Computed values

When the decomposition of surface-bound H2O to surface-bound OH and H on Mo(110) with 3.6 coadsorbed PF3 per nm² (slab cell with a surface area of 1.12 nm²) is calculated with harmonic transition-state theory on r²SCAN+rVV10//rev-vdW-DF2 (remark: the same calculation in rev-vdW-DF2 missed its lab check on clean surfaces' barriers; any barrier to entering the layer is left out), the common logarithm of the reaction probability per surface collision from the gas phase at 300 °C, layer blocking not included is 0.0.